Computed values

TASK predicts that Ag2CaO2 (I41/amd) has a theoretical TASK lowest direct band gap minus fundamental band gap of 0.00 eV.
TASK gives Li2CaSiO4 (I-42m) a theoretical TASK lowest direct band gap minus fundamental band gap of 0.08 eV.
TASK predicts that Na<sub>3</sub>Mg<sub>2</sub>SbO<sub>6</sub> (C2/m, #12) has a theoretical TASK lowest direct band gap minus fundamental band gap of 0.19 eV.
TASK predicts that alpha-boron trioxide (P3<sub>1</sub>21, #152) has a theoretical TASK lowest direct band gap minus fundamental band gap of 0.22 eV.